How well do first-principles methods describe CoGeTe (Pbca)?

### Band gap
| source | value | notes |
|---|---|---|
| HSE06 | 0.79 eV | calculated |
| r2SCAN+rVV10 | 0.24 eV | calculated |
| PBEsol | 0.00 eV | calculated |
| r2SCAN | 0.25 eV | calculated |
| experiment | 0.6 eV | orthorhombic, approximate |